Computed values

Calculations on Co₃O₅Cl (P31m) with r²SCAN+rVV10 yield a formation energy of -1.02 eV per atom.
With r2SCAN meta-GGA, we obtain for Fe₂ZnK₄GeS₈ (P2) a largest atomic moment of 3.33 μB, a magnetisation of 0.00 T and a lead of parallel spins over the best other order of -537 meV per magnetic atom.